Computed values

Crystal; Space group; System; Theory; Remark; Result
FeV₂S₆; C2/m; -; r2SCAN+D3(BJ); -; lowest optical-branch frequency at the BZ center (negative for an imaginary mode) -148.1 cm^-1
MoWO₆; Pma2; -; r2SCAN; -; E_form -2.2 eV atom⁻¹
In2S2Se; Imm2; -; r2SCAN+D3(BJ); -; calculated Eg^dir 0.726 eV
SrTiF₆; R-3m; -0.75% (0001) biaxial strain; PBEsol; -; calculated Eg^dir 4.518 eV
GaAlNP; P3m1; P = 4.5 GPa; PBEsol; without LO-TO splitting; ω_max(Γ) 687 cm^-1
YH₂S₂Cl; P2₁/m; -; BEEF-vdW; doubtful; hole effective mass mh* harmonically averaged over directions 1.013 m0
Fe₃As₂; P-3m1; -; HSE06; doubtful: the cell isn't fully relaxed; "DOS within ~0.2 eV of EF 0.467 states/eV per atom; spin polarization near the Fermi level -42.28 %; maximum spin magnetic moment on a single atom 3.546 μB"
Ag2CdSnSe4; I-42m; +1.5% biaxial strain in the (110) plane; r2SCAN; -; atomic volume 28 Å^3/atom
Pt₂NiAl₃; R3m; +1% (11-20) biaxial strain; r2SCAN; -; atomic volume 17 Å^3/atom
Ba₂Bi₂O₂S₃; C2/m; -2.25% biaxial strain parallel to (100), zero out-of-plane strain; PBEsol; without LO-TO splitting; ω_max(Γ) 551 cm^-1
Ta₂NbTiN₄; Pmm2; -; r2SCAN; -; E_form -1.4 eV atom⁻¹
MgAg₂GeS₄; P-42m; -; PBEsol; doubtful; hole effective mass mh* harmonically averaged over directions 1.478 m0
In₂SnGeTe₆; P31m; -; TPSS; doubtful: it includes the strain energy of another functional's geometry; mixing energy relative to InGeTe₃ and InSnTe₃ in the P-31m structure 2.962 meV/atom
Si₇C; Pm; fixed Ge₇C cell; GFN1-xTB (tight binding); -; lowest optical-branch frequency at the BZ center (negative for an imaginary mode) -139.3 cm^-1
CaHfIrAl; F-43m; -; r2SCAN; -; E_form -0.5 eV atom⁻¹
InAlBP3; Cm; -; rMGGAC; -; conduction-band effective mass 0.35 m0
PtAsTe; Pmn21; -; HISS; -; calculated E_gap 0.0 eV
PbCd2STe2; P3m1; -; PBEsol+SOC; -; lowest optical-branch frequency at the BZ center (negative for an imaginary mode) 28.54 cm^-1
In4AlPAs4; R3m; -2% uniaxial strain along [11-20]; PBEsol; without LO-TO splitting; ω_max(Γ) 355 cm^-1
LuAl₃O₆; R3; -; PBEsol; -; calculated E_gap 5.0 eV
ScPd₂Ag; P4/mmm; -; LDA; -; "DOS within ~0.2 eV of EF 0.356 states/eV per atom; average electron speed at the Fermi level 2.342 10⁵ m/s"
NbV₂; Fd-3m; -; optB88-vdW; -; "Poisson's ratio from the Hill-averaged bulk and shear moduli 0.435; speed of sound (longitudinal, polycrystalline) 5.615 km/s; polycrystalline transverse sound velocity 1.901 km/s; elastic Debye temperature θD 259.6 K"
BaCu₂Ga; C2/m; -; rMS-RPBEl; doubtful; DOS within ~0.4 eV of EF 0.586 states/eV per atom
PdNiGe; P4/nmm; +1.5% (110) biaxial strain; PET-OMAD-S (machine-learned potential); -; atomic volume 13 Å^3/atom